Simulation summary

compound  symmetry  method  incompressibility [GPa]
Cu2Al2Te2SeS  P1  PET-MAD-S 1.6 (machine-learned potential)  62
Pt₂CuZn₅  No. 139  MACE-MPA-0 (machine-learned potential)  134
In₆AlAs₆Bi  No. 160  PBEsol  53
Cd2Sc2O5  R3m  PBEsol  140
PtGaGe  No. 216  LDA  142
Ru₂RhPt  No. 10  SevenNet-l3i5 (machine-learned potential)  272
MgBeO₂  No. 8  r2SCAN  155
Sc₂Se₃  No. 11  PET-MAD-S 1.6+D3(BJ) (machine-learned potential)  47
Hg₆S₂Se₃Te  No. 156  PBEsol  51
Mg4SnGe  P4/mmm  PBEsol  48
HfAgCuIn  No. 216  PET-MAD-S 1.6 (machine-learned potential)  114
ZrTiOSe  P-6m2  PBEsol  157
Sn₄Ge₃Si₃  No. 44  MACE-MPA-0 (machine-learned potential)  59
TiVNi₂Si₄  No. 123  PBEsol  179
Pt₂CuAl₆  No. 164  PET-OMAD-S (machine-learned potential)  110
CdGa2S3Se  P1  HSE06  40